Calculations on YCo3Al2 (space group P6/mmm, hexagonal) with PBEsol yield an energy of formation of -0.40 eV per atom.
With r2SCAN+rVV10, we obtain for MgNi2Bi (space group Cmcm, orthorhombic) an energy of formation of -0.09 eV per atom.